DFT results

The etch step *Al + *OH + HI(g) → *Al-I + H2O(g) (HI turning OH into H2O) on amorphous Al₂O₃ surface with an OH density of 7.2 nm⁻² (simulation cell with a 1.11 nm² cross-section parallel to the surface) was studied in HSE06-D3(BJ)//r2SCAN+rVV10 (remark: not checked against measurements; a better way to the gas may need less; a higher saddle may lie on the way; a lower path may exist; one patch of a glass that a learned potential made; other bonds change too; the saddle covers only a later part of the step; the surface is metastable, as it has a lower form), where its overall energy barrier, desorption included (largest energy rise from any state to any later state) equals 0.55 eV. Within RPBE//r2SCAN+rVV10, the reaction Si-H* + Ta(OEt)5 → Si-Ta(OEt)4* + EtOH (ligand exchange on a hydrogen-ended surface) on 2×1-reconstructed Si(100) surface with each dimer atom capped by a single hydrogen atom (calculated in a cell of 1.18 square nanometers) (remark: not checked against measurements) is found to have an overall activation energy (maximum energy increase from any state to any later state, including desorption) of 2.22 eV.